Computed values

[DD-PBE0 on HSE06 geometries] beta-silicon carbide, W_Si center, 3C polytype, +1 charge state, spin 1/2, roughly D2d symmetry: net spin on all the C atoms = 0.14 electrons, net spin on all the Si atoms = 0.17 electrons, net spin on all the W atoms = 0.69 electrons
[r²SCAN on HSE06 geometries] C in Fd-3m, Hg on C's site, charge 0, spin 1, about C2v symmetry: net spin on all the C atoms = 1.73 electrons, net spin on all the Hg atoms = 0.27 electrons